Formula	Space group	Method	Re(ε) at 633 nm	Im(ε) at 633 nm
monoclinic Ba₂CuAu₆In	C2/m	r2SCAN meta-GGA	-7.7	16
orthorhombic LaAu₄Ge₂	Cmmm	r2SCAN meta-GGA	-2.9	16
tetragonal LaZrSb	P4/nmm	r2SCAN+rVV10	4.5	13
tetragonal SrNiPdSn₂	I4̄m2	r2SCAN meta-GGA	1.5	10
tetragonal Zr₃Ru₂Ag	P4/mmm	r2SCAN meta-GGA	-0.93	21
La2RuGa	P21/m	r2SCAN meta-GGA	-2.5	21
CaNiZn	Imma	r2SCAN meta-GGA	-5.5	14
orthorhombic Y₅MgIn₆	Immm	r2SCAN meta-GGA	2.1	21
orthorhombic Ba₄Pd₃Si	Pmm2	r2SCAN meta-GGA	5.6	12
monoclinic Mg₃Cu₇Si₄	C2/m	r2SCAN meta-GGA	-6.4	22
SrNi3In2	P6/mmm	r2SCAN meta-GGA	-5.5	8.4
orthorhombic CaRhIr	Imma	r2SCAN meta-GGA	-19	30
orthorhombic Sr₃Ir₂Ga₃	Cmcm	r2SCAN meta-GGA	-0.23	15
ZrCoAl3	Pnma	r2SCAN meta-GGA	5.0	17
tetragonal BaAg₄Sb₂	P4₂/mnm	r2SCAN meta-GGA	6.8	22
orthorhombic V₂BC	Cmcm	r2SCAN meta-GGA	-1.9	23